We ran PBEsol ΔSCF on r2SCAN+rVV10 geometries on a surface Al atom (bonded to 3 N, and to C of the adsorbate; 1.6 Å below the adsorbate-free surface's top heavy atom) beside reacted ZnEt2 (split into C2H5Zn (on F) and C2H5 (on Al)) on AlN(0001) slab with three F adatoms per four first-layer Al atoms (coverage 1.00 per nm²) (remark: its lab check passed, but had no case like this; the slab has an unscreened polarization field; the slab's own field lowers the top's lines by roughly 0.55 eV against the substrate's; its calibration, in a metal, may not carry over; other products may be lower) and found that its Al 2p3/2 core ionization energy (relative to the vacuum level of the surface with no adsorbate, calibrated using one experimental peak) is 79.02 eV.
When a surface Al atom (bonded to 9 Al, and to Al of the adsorbate; level with the adsorbate-free surface's top heavy atom; one of 3 alike) beside the adsorbed product of the step AlMe2* → AlMe* + Me* (earlier: AlMe3 monomer dissociates at its bond to Me) on pristine Al(111) (coverage 0.91 per nm²) is calculated with r2SCAN ΔSCF on r2SCAN+rVV10 geometries (remark: its lab check passed, but had no case like this; the product may have lower forms), the E_B(Al 2p3/2) (E_F = 0, calibrated to one experimental line) is 72.42 eV, the Al 2p3/2 binding energy shift relative to the substrate peak is -0.23 eV, the initial-state contribution to the Al 2p3/2 core-level shift relative to the substrate peak is -0.22 eV and the final-state term of ΔE_B(Al 2p3/2) relative to the substrate peak is -0.01 eV.
We ran HSE06 ΔSCF on r2SCAN+rVV10 geometries on a surface Al atom (bonded to 5 O; 2.5 Å below the adsorbate-free surface's top heavy atom) beside intact adsorbed RuCp2 on Al₂O₃ (amorphous, bare surface) (coverage 0.90 per nm²) (remark: its lab check passed, but had no case like this; one small patch, and a learned potential made the glass; its calibration, in a metal, may not carry over; a bond of the surface opens) and found that its Al 2p3/2 core ionization energy (relative to the vacuum level of the surface with no adsorbate, calibrated using one experimental peak) is 80.15 eV.